[vdW-DF-cx] TiZrLi4O6 (C2): formation energy referenced to the C2/c phases of Li2TiO3 and Li2ZrO3 = 6.201 meV/atom